monoclinic Ti$_2$PtTe$_6$ (C2/m, #12), at 6 GPa by r2SCAN+D3(BJ) => density of states within about 0.2 eV of the Fermi energy 0.511 states/eV per atom
trigonal Y$_3$PtZn$_2$ (P$\bar{3}$m1, #164) by DFT (PBEsol) => density of states within about 0.2 eV of the Fermi energy 0.589 states/eV per atom
cubic Laves phase ScNi$_2$ by DFT (r2SCAN) => density of states within about 0.2 eV of the Fermi energy 0.677 states/eV per atom
delta2-molybdenum mononitride, at 1.5 GPa by DFT (PBEsol) => density of states within about 0.2 eV of the Fermi energy 0.459 states/eV per atom, mean magnitude of the group velocity on the Fermi surface 7.044 10⁵ m/s
orthorhombic SrAg$_2$Pd (Cmcm, #63) by DFT (LDA) => density of states within about 0.2 eV of the Fermi energy 0.335 states/eV per atom
rhombohedral In$_2$S$_2$Te (R3m, #160), -2.25% uniaxial strain along [0001], other dimensions held by r2SCAN+D3(BJ) => density of states within about 0.2 eV of the Fermi energy 0.225 states/eV per atom, ΔE vs. the undeformed cell 1.706 meV per atom, axial stress under uniaxial loading (tensile positive) -1.025 GPa
beta-USi2 (P6/mmm), +3% biaxial strain in the (10-10) plane, other dimensions held by DFT (r2SCAN) (remark: doubtful: the cell isn't fully relaxed) => density of states within about 0.2 eV of the Fermi energy 1.308 states/eV per atom, mean magnitude of the group velocity on the Fermi surface 2.286 10⁵ m/s, spin polarization ratio near the Fermi energy 57.01 %, largest local magnetic moment (spin contribution) 2.127 Bohr magnetons, ΔE vs. the undeformed cell 35.03 meV per atom, mean in-plane normal stress in the tension-positive convention 6.644 GPa
rhombohedral WTi$_2$Mo$_2$C$_5$ (R3m, #160), -2.4% biaxial strain in the (0001) plane by DFT (PBEsol) => density of states within about 0.2 eV of the Fermi energy 0.435 states/eV per atom, ΔE vs. the undeformed cell 20.88 meV per atom, mean in-plane normal stress in the tension-positive convention -14.12 GPa
AuPd3 (Cmmm), at 4.5 GPa by OFR2 => density of states within about 0.2 eV of the Fermi energy 1.431 states/eV per atom, mean magnitude of the group velocity on the Fermi surface 2.815 10⁵ m/s
tetragonal PbHgZnTe$_3$ (I4mm, #107), at 1 GPa by DFT (PBEsol) => density of states within about 0.2 eV of the Fermi energy 0.466 states/eV per atom
orthorhombic AgCuCoSn (Pmmm, #47), +1.5% shear strain between [010] and [100] by optB88-vdW => density of states within about 0.2 eV of the Fermi energy 0.730 states/eV per atom, mean magnitude of the group velocity on the Fermi surface 3.313 10⁵ m/s, ΔE vs. the undeformed cell 0.917 meV per atom, shear stress 1.223 GPa
manganese platinum nickel nitride (Mn2PtNiN) (P4/mmm), at 10 GPa by DFT (PBEsol) => density of states within about 0.2 eV of the Fermi energy 0.953 states/eV per atom, spin polarization ratio near the Fermi energy 31.91 %, VRH shear modulus G 98.36 GPa, VRH Young's modulus 259.0 GPa, elastic modulus C$_{11}$ 337.4 GPa, elastic modulus C$_{12}$ 147.1 GPa
monoclinic MoCuCo (P2$_1$/m, #11), on the lattice of MoIrCo by hybrid DFT (HSE06) => density of states within about 0.2 eV of the Fermi energy 0.337 states/eV per atom
tetragonal Ba$_2$ScBiN$_6$ (P4/mmm, #123), +2.4% uniaxial strain along [110] by MGGAC => density of states within about 0.2 eV of the Fermi energy 1.052 states/eV per atom
hexagonal CaAuSb (P6$_3$mc, #186), +1.6% biaxial strain in the (10-10) plane by LAK => density of states within about 0.2 eV of the Fermi energy 0.048 states/eV per atom
orthorhombic Fe$_3$Cd$_2$B$_2$ (Cmmm, #65), on the lattice of Fe3Al2B2 by DFT (r2SCAN) => density of states within about 0.2 eV of the Fermi energy 0.362 states/eV per atom, spin polarization ratio near the Fermi energy -33.54 %, largest local magnetic moment (spin contribution) 2.592 Bohr magnetons
monoclinic BaBiF$_6$ (C2/m, #12) by MS-PBEl => density of states within about 0.2 eV of the Fermi energy 0.448 states/eV per atom
tetragonal Nb$_3$Pt$_2$ (I4/mmm, #139) by SOGGA => density of states within about 0.2 eV of the Fermi energy 0.784 states/eV per atom
cubic AgInSn (F$\bar{4}$3m, #216) by DFT (r2SCAN) => density of states within about 0.2 eV of the Fermi energy 0.338 states/eV per atom, mean magnitude of the group velocity on the Fermi surface 9.460 10⁵ m/s, elastic modulus C$_{11}$ 52.24 GPa, elastic modulus C$_{12}$ 54.17 GPa, elastic modulus C$_{44}$ -1.99 GPa
orthorhombic ScCoAlGa (Cmc2$_1$, #36) by DFT (PBEsol) => density of states within about 0.2 eV of the Fermi energy 0.701 states/eV per atom
PbGeS3 (P-31m) by r2SCAN+rVV10 (remark: doubtful) => density of states within about 0.2 eV of the Fermi energy 0.496 states/eV per atom
cubic KHgCl$_3$ (Pm$\bar{3}$m, #221) by vdW-DF3-opt2 => density of states within about 0.2 eV of the Fermi energy 0.135 states/eV per atom, VRH shear modulus G 9.27 GPa, VRH Young's modulus 25.48 GPa, elastic modulus C$_{11}$ 54.77 GPa, elastic modulus C$_{12}$ 22.99 GPa, elastic modulus C$_{44}$ 6.37 GPa
tetragonal Au$_4$Cu$_3$In (I4/mmm, #139), +2.4% uniaxial strain along [100], other dimensions held by DFT (PBEsol) => density of states within about 0.2 eV of the Fermi energy 0.348 states/eV per atom, axial stress under uniaxial loading (tensile positive) 4.186 GPa
monoclinic In$_4$CaBi$_2$ (C2/m, #12), on the lattice of Li4CaBi2 by DFT (PBEsol) => density of states within about 0.2 eV of the Fermi energy 0.598 states/eV per atom
orthorhombic Hf$_3$ZrP$_4$O$_2$ (Amm2, #38) by DFT (PBEsol) => density of states within about 0.2 eV of the Fermi energy 0.161 states/eV per atom
tetragonal Ag$_8$Cd (I4/mmm, #139) by BEEF-vdW => density of states within about 0.2 eV of the Fermi energy 0.308 states/eV per atom
orthorhombic Mn$_3$Ga$_4$ (Immm, #71) by DFT (r2SCAN) => density of states within about 0.2 eV of the Fermi energy 0.439 states/eV per atom, spin polarization ratio near the Fermi energy -23.27 %, largest local magnetic moment (spin contribution) 3.775 Bohr magnetons
hexagonal FeNiSi (P6$_3$/mmc, #194) by rev-vdW-DF2 => density of states within about 0.2 eV of the Fermi energy 1.073 states/eV per atom, spin polarization ratio near the Fermi energy -51.13 %, largest local magnetic moment (spin contribution) 1.602 Bohr magnetons
TiMoPd4 (C2/m) by r2SCAN+SOC => density of states within about 0.2 eV of the Fermi energy 0.649 states/eV per atom
trigonal KHf$_2$Cl$_6$ (P$\bar{3}$1m, #162) by v2-sregTM => density of states within about 0.2 eV of the Fermi energy 0.903 states/eV per atom
tetragonal MoW$_7$ (P4/mmm, #123) by DFT (PBEsol) => density of states within about 0.2 eV of the Fermi energy 0.518 states/eV per atom
phi-AgIn2 (I4/mcm), -1.5% uniaxial strain along [001] by DFT (r2SCAN) => density of states within about 0.2 eV of the Fermi energy 0.386 states/eV per atom